Formula, Symmetry, Functional, Si p partial density of states at the Fermi level [per eV per atom of any kind]
strontium gold silicide (SrAuSi3), "I4mm, no. 107", r2SCAN, 0.156
Na2IrSi3, P63/mmc, r2SCAN, 0.180
lithium iridium silicide (Li2IrSi3), "P63/mmc, no. 194", r2SCAN, 0.145